{"compound": "clean Ni(111) single-crystal surface", "system": "ordered monolayer of the amine C4H11N (R-NH2 → RNH2*, R = butyl), packing density 4.81 molecules/nm², 1 per supercell", "method": "BEEF-vdW on rev-vdW-DF2 geometries", "remark": "not checked against measurements; uncertain by about 0.2 μB", "adsorbate-induced shift in the spin moment of the FM slab [μB per molecule]": -0.2}
{"compound": "clean Co(0001) single-crystal surface", "system": "ordered monolayer of the alkyne C8H6 (R-C≡CH → RCC* + ½ H2, R = phenyl), packing density 4.76 molecules/nm², 2 per supercell", "method": "optB88-vdW on rev-vdW-DF2 geometries", "remark": "not checked against measurements; uncertain by about 0.2 μB", "adsorbate-induced shift in the spin moment of the FM slab [μB per molecule]": -2.0}